Simulation summary

Task: estimate the r²SCAN result for GdCu3O3 (P-4).
Answer: largest atomic moment 6.81 μB, magnetisation 0.00 T and lead of parallel spins over the best other order -4 meV per magnetic atom

Q: What does r2SCAN+rVV10 give for Cu2MgSiTe4 (No. 82)?
A: The formation energy is -0.30 eV/atom.

Q: What does r2SCAN+U+rVV10 give for MnInAsO5 (No. 129)?
A: The volume is 13.1 Å³/atom.

Q: What does r2SCAN+U give for Na2CrTcO6 (No. 14)?
A: The formation energy is -1.93 eV/atom.

Task: estimate the r²SCAN result for Mn2SnGe (No. 11).
Answer: volume 18.4 Å³/atom

Q: What does r²SCAN give for MgAlNbWN4 (No. 51)?
A: The shear modulus is 230 GPa and the Young's modulus is 548 GPa.

Task: estimate the r²SCAN result for Cs2PtAs2 (No. 63).
Answer: bulk modulus 19 GPa

Task: estimate the r²SCAN result for Mg3ScAlN4 (Pna21).
Answer: theoretical least direct gap 2.90 eV